Computed values

We ran r²SCANh on AgHg$_2$InS$_4$ in I-42m (under uniaxial strain of +3% in the [001] direction) and found that its theoretical bandgap is 0.88 eV.
When Fr$_2$ZnF$_5$ in P4/mmm (under uniaxial strain of -2% in the [110] direction) is calculated with PET-MAD-S 1.6 (machine-learned potential), the volume is 20.3 Å3/atom.
When FeAuNi in I4mm is calculated with SCAN (remark: doubtful: it includes the strain energy of another functional's geometry), the ΔE$_f$ is -0.02 eV/atom.
When InAlBP3 in Cm (+2.4% uniaxial strain along [010]) is calculated with HSE06, the theoretical lowest direct band-gap energy E$_{dir}$ is 1.466 eV.
When dicobalt boride (Co$_2$B) in I4/mcm is calculated with MACE-MPA-0 (machine-learned potential), the lowest zone-center optical phonon frequency (negative if imaginary) is 146.0 1/cm.
When La$_6$Al$_3$Ga$_2$Ge in C2 is calculated with PBEsol, the ΔE$_f$ is -0.52 eV/atom.
We ran r2SCAN on KLiCdTe$_2$ in P3m1 and found that its ΔE$_f$ is -1.02 eV/atom.
We ran PBEsol on hexagonal CN₄Nb₄W in P6̄m2, No. 187 and found that its electron-phonon resistivity at 300 K is 31.4 μΩ-cm.
We ran MACE-MPA-0 (machine-learned potential) on Hg$_4$SSe$_2$Te in Pmm2 and found that its volume is 31.5 Å3/atom.
We ran r2SCAN on Cd$_4$ZnS$_4$Se in R3m (remark: without LO-TO splitting) and found that its highest-frequency Γ mode without LO–TO splitting is 320 1/cm.
When lithium indium ditelluride (LiInTe$_2$) in P-3m1 is calculated with HSE06, the volume is 26.9 Å3/atom.
We ran PBEsol on VAgGa in P4/nmm (remark: without LO-TO splitting) and found that its highest-frequency Γ mode without LO–TO splitting is 318 1/cm.